DFT results

Q: What does PBEsol on HSE06 geometries give for a Ga vacancy (charge -3; 6.1 Å into the GaN from the interface at the Ga face (0001) of GaN; nearest its centre are N at 2.1 Å, N at 2.1 Å and N at 2.1 Å) in a stack of Al₂O₃ on (0001)-oriented GaN (remark: atoms' shifts narrowly missed their lab check; one small model of the interface; the glass has partly ordered)?
A: The defect-induced initial-state N 1s binding-energy shift averaged over 3 atoms 2.1 Å from the defect center is -2.44 eV, the defect-induced initial-state N 1s core-level shift for one atom 2.3 Å from the defect center is -2.35 eV, the defect-induced initial-state Ga 2p core-level shift for one atom 3.0 Å from the defect center is -1.32 eV, the average initial-state Ga 2p BE shift due to the defect for the 6 atoms in the lower-valued of 2 groups 3.1 Å from its center is -1.34 eV, the defect-induced initial-state Ga 2p binding-energy shift averaged over 3 atoms 3.1 Å from the defect center (higher-valued of 2 site types at that distance) is -1.30 eV and the defect-induced initial-state Ga 2p binding-energy shift averaged over 2 atoms 3.2 Å from the defect center is -1.33 eV.